Simulation summary

Q: What does DFT-PBE give for cubic K3SbS4 [I-43m, cubic]?
A: The density is 2.51 g/cm³ and the cohesive energy is 3.09 eV/atom.

As measured, NO2 (solid, Im-3) has a density of 1.979 g/cm³ (78 K).
Q: What does r²SCAN+D4 give for NO2 [P21/m]?
A: The density is 1.91 g/cm³ and the energy above competing phases is 102 meV/atom.